## yttrium orthovanadate [I41/amd]
a fit to the RPA's screening (on r2SCAN's bands) results
inverse range of the screening: 1.39 Å⁻¹

## TlNbF6 [R-3]
a fit to the RPA's screening (on r2SCAN's bands) results
inverse range of the screening: 1.35 Å⁻¹